Simulation summary

We ran LDA on PdNiPt2Hf4Ge4 (Cm, #8) (remark: doubtful: it includes the strain energy of another functional's geometry) and found that its mixing energy relative to Hf2PtNiGe2 and Hf2PtPdGe2 in the R3m structure is 1.898 meV atom⁻¹.